Simulation summary

- gas-phase protolysis TiH(CH3)Cp2 + H2 → TiH2Cp2 + CH4: PBE0-D3(BJ)//ωB97X-D3(BJ) (remark: the same calculation in ωB97M-V missed its lab check on activation energies; part of the path wasn't followed, so the barrier may be higher) H(TS) − H(separated reactants) at 298 K on the singlet (S = 0) surface 19.6 kJ mol⁻¹
- the gas-phase protolysis RhF6 + CH3OH → Rh(CH3O)F5 + HF: PBE0-D3(BJ)//ωB97X-D3(BJ) (remark: the same calculation in ωB97M-V missed its lab check on activation energies; spin-contaminated; part of the path wasn't followed, so the barrier may be higher) activation enthalpy at 298 K relative to the separated reactants on the doublet surface 54.4 kJ mol⁻¹
- protonolysis reaction Ir(OH)₃F₃(g) + H₂O(g) → Ir(OH)₄F₂(g) + HF(g): PBE0-D3(BJ)//ωB97X-D3(BJ) (remark: the same calculation in ωB97M-V missed its lab check on activation energies; strong spin-orbit coupling is left out) transition-state enthalpy relative to the free reactants at 298 K for the quartet pathway 145.6 kJ mol⁻¹
- the gas-phase addition MoO2Cl2 + SiCl(CH3)3 → MoO(Si(CH3)3(O))Cl3: PBE0-D3(BJ)//ωB97X-D3(BJ) (remark: not checked against measurements) H(TS) − H(separated reactants) at 298 K on the singlet (S = 0) surface 81.5 kJ mol⁻¹
- the gas-phase silylation SiF4 + SiHCl3 → SiCl3SiF3 + HF: PW6B95-D3(BJ)//ωB97X-D3(BJ) (remark: not checked against measurements) H(TS) − H(separated reactants) at 298 K on the singlet (S = 0) surface 302.6 kJ mol⁻¹
- the gas-phase insertion SiBr4 + GeH2 → GeH2BrSiBr3: PW6B95-D3(BJ)//ωB97X-D3(BJ) (remark: the same calculation in ωB97M-V missed its lab check on activation energies) H(TS) − H(separated reactants) at 298 K on the singlet (S = 0) surface -13.5 kJ mol⁻¹
- gas-phase reaction SiH₂(CH₃)(N(CH₃)₂) + H₂ → SiH₃N(CH₃)₂ + CH₄: r2SCAN-D4//ωB97X-D3(BJ) (remark: the same calculation in ωB97M-V missed its lab check on activation energies) H(TS) − H(separated reactants) at 298 K on the singlet (S = 0) surface 252.5 kJ mol⁻¹
- the gas-phase protolysis WO2Cl2 + PH3 → WO2(PH2)Cl + HCl: PW6B95-D3(BJ)//ωB97X-D3(BJ) (remark: the same calculation in ωB97M-V missed its lab check on activation energies) H(TS) − H(separated reactants) at 298 K on the singlet (S = 0) surface 114.8 kJ mol⁻¹
- protonolysis reaction ReF₆(g) + HCOOH(g) → Re(HCOO)F₅(g) + HF(g): ωB97M-V//ωB97X-D3(BJ) (remark: this method missed its lab check on activation energies; strong spin-orbit coupling is left out) activation enthalpy at 298 K relative to the separated reactants on the doublet surface 38.6 kJ mol⁻¹
- insertion reaction SiHCl₃ + GeH₂ → GeH₂ClSiHCl₂ in the gas phase: PW6B95-D3(BJ)//ωB97X-D3(BJ) (remark: the same calculation in ωB97M-V missed its lab check on activation energies) H(TS) − H(separated reactants) at 298 K on the singlet (S = 0) surface -1.8 kJ mol⁻¹
- the gas-phase abstraction Zn(C2H5)2 + CH3 → Zn(C2H4)(C2H5) + CH4: PBE0-D3(BJ)//ωB97X-D3(BJ) (remark: the same calculation in ωB97M-V missed its lab check on activation energies) activation enthalpy at 298 K relative to the separated reactants on the doublet surface 25.6 kJ mol⁻¹
- gas-phase silyl group transfer between MoOF₄ and SiH₂Cl₂ producing MoO(SiHCl₂)F₃ and HF: PBE0-D3(BJ)//ωB97X-D3(BJ) (ωB97X-V for some structures) (remark: not checked against measurements) H(TS) − H(separated reactants) at 298 K on the singlet (S = 0) surface 179.8 kJ mol⁻¹
- the gas-phase protolysis MoH2Cp2 + CH3CH2OH → MoH(CH3CH2O)Cp2 + H2: ωB97M-V//ωB97X-D3(BJ) (remark: this method missed its lab check on activation energies) H(TS) − H(separated reactants) at 298 K on the singlet (S = 0) surface 229.2 kJ mol⁻¹
- the gas-phase protolysis SiF(OCH3)3 + HF → SiF2(OCH3)2 + CH3OH: r2SCAN-D4//ωB97X-D3(BJ) (remark: the same calculation in ωB97M-V missed its lab check on activation energies) H(TS) − H(separated reactants) at 298 K on the singlet (S = 0) surface 35.1 kJ mol⁻¹
- protonolysis reaction RhCl₃ + (CH₃)₃CNH₂ → Rh((CH₃)₃CNH)Cl₂ + HCl in the gas phase: ωB97M-V//ωB97X-D3(BJ) (remark: this method missed its lab check on activation energies; a ground state's spin is unsure) ΔH‡ (298 K, triplet path, vs. separated reactants) -3.6 kJ mol⁻¹
- protonolysis reaction Mo(CH₃O)Cl₃(g) + CH₃OH(g) → Mo(CH₃O)₂Cl₂(g) + HCl(g): PW6B95-D3(BJ)//ωB97X-D3(BJ) (remark: the same calculation in ωB97M-V missed its lab check on activation energies; the saddle lies below the separated products) ΔH‡ (298 K, triplet path, vs. separated reactants) -10.5 kJ mol⁻¹